DFT results

r2SCAN+rVV10 predicts that beta-HfNBr has a magnitude of the N quadrupole coupling constant of 0.465 MHz, a highest N NQR frequency of 0.349 MHz, a bromine electric field gradient (V_zz) of 7.60 ×10²¹ V/m², an asymmetry parameter of the electric field gradient at Br of 0.00, a magnitude of the Br quadrupole coupling constant of 56.8 MHz and a highest Br NQR frequency of 28.4 MHz.
r2SCAN+U gives pyrophanite (TiMnO₃) (space group R3̄) an effective mass of holes in the a–b plane of 9.2 m₀ and a c-axis hole effective mass of 3.9 m₀.
HSE06 predicts that SnLa₄SiTe₂ (space group P2/m) has a theoretical E_gap with SO coupling of 0.00 eV.
r2SCAN predicts that L10 PtV has a G-modulus of 137 GPa, a Young's modulus of 341 GPa, a lateral contraction ratio ν of 0.25, a ρ_calc of 14.4 g cm⁻³, a hydrostatic bulk modulus of 222 GPa and a universal anisotropic index of 0.93.
r2SCAN gives Tl₅Pr₃ (space group Cmcm) a Fermi-level density of states of 0.54 per eV per atom.
r2SCAN predicts that GaPdNiSc (space group F4̄3m) has a Sc 3d projected DOS at the Fermi level (states/eV per Sc atom) of 0.51, a Ni 3d projected DOS at the Fermi level (states/eV per Ni atom) of 0.62, a Pd 4d projected DOS at the Fermi level (states/eV per Pd atom) of 0.25, a Ga 4s projected DOS at the Fermi level (states/eV per Ga atom) of 0.047 and a Ga 4p projected DOS at the Fermi level (states/eV per Ga atom) of 0.47.
r2SCAN+SOC gives C₅H₇N₅O₆ (space group P1̄) a spin-orbit-induced spin splitting in the valence band of 0.00 meV, a valence-band spin-splitting constant of 0.00 eV Å, a conduction-band spin splitting Δ_c of 0.00 meV and a CB spin-splitting coefficient α of 0.00 eV Å.
r2SCAN+U+rVV10 predicts that CoNi₂Br₆ (space group C2/m) has a m_e* along b of 3.4 m₀ and an effective electron mass at 20° to the [101] direction of 37 m₀.